| compound | symmetry | functional | E_mix (ref. CuO and CuS, both P42/mmc) [meV/atom] |
|---|---|---|---|
| Cu4SO3 | I-42m, No. 121 | RPA@r2SCAN | 74.13 |